DFT results

Task: estimate the r2SCAN result for a Ga substitutional on N (Ga_N) in tetragonal dititanium nitride (P4_2/mnm, tetragonal).
Answer: magnetic moment on the Ga atom 0 μB, trace of the relaxation volume tensor 19.6 Å³ and d_min(Ga-Ti) 2.31 Å